With MACE-MPA-0 (machine-learned potential), we obtain for MoCoAl<sub>10</sub> in R-3 (uniaxial [1-100] strain of -0.5%) an E<sub>strain</sub> of 0.148 meV per atom and an applied uniaxial stress (σ > 0 for tension) of -0.649 GPa. With SevenNet-l3i5 (machine-learned potential), we obtain for L12 HfRh<sub>3</sub> (remark: without LO-TO splitting) a maximum zone-center phonon frequency (no LO-TO splitting) of 191 1/cm. With PBEsol, we obtain for caesium lead iodide in P4/mbm ((001) plane strained biaxially by -4.5%) a lattice constant a of 8.204 angstrom, a c-axis length of 6.498 angstrom, a crystallographic density D<sub>x</sub> of 5.473 g/cm3, an average distance from each atom to its closest neighbor of 3.241 angstrom, a shortest bond length from Pb to its first coordination sphere of 3.058 angstrom and a longest Pb bond length in the first coordination shell of 3.249 angstrom. When unstrained CsPbI3 (β, tetragonal perovskite, P4/mbm) is measured, a = 8.827, c = 6.299 Å (high-temperature phase). Calculations on Zr<sub>2</sub>SnSiO<sub>8</sub> in I-4m2 ((001) plane strained biaxially by +2%) with CHGNet 0.3.0+D3(BJ) (machine-learned potential) yield an E<sub>strain</sub> of 8.357 meV per atom and an average in-plane stress (tensile positive) of 5.218 GPa. With LDA, we obtain for Al<sub>2</sub>NBr in P-6m2 a DOS within ~0.2 eV of E<sub>F</sub> of 0.090 states/eV per atom. With PBE, we obtain for gallia in Pbcn a computed min. direct gap of 2.259 eV. When Ga2O3 (β, C2/m) is measured, the smallest direct gap is 4.9 eV (ARPES). With PET-OMat-S (machine-learned potential), we obtain for Hf<sub>2</sub>ZrTiN<sub>4</sub> in P2/m ((001) plane strained biaxially by +2%) a volume per atom of 12 Å³/atom. Calculations on SrCu<sub>2</sub>Ga in R-3m with PBEsol yield a DOS within ~0.2 eV of E<sub>F</sub> of 0.482 states/eV per atom and an average v<sub>F</sub> of 6.190 10⁵ m/s. With PBEsol, we obtain for 2H-SiC in P63mc (+2.4% uniaxial strain along [1-100], other dimensions held) a static ε<sub>r</sub> of 11. In the lab, unstrained SiC (phase not stated) shows a static permittivity of 9.66 (single crystal, 300 K). With PBEsol, we obtain for BaCaTi<sub>2</sub>O<sub>6</sub> in Fm-3m a volume per atom of 12 Å³/atom. Calculations on AgCu in P4/mmm with LDA yield a lowest q = 0 optical phonon frequency ν<sub>opt</sub> (minus sign if imaginary) of 155.9 1/cm. With PBE+U, we obtain for K2Ti3VO9 in C2/m a volume per atom of 14 Å³/atom.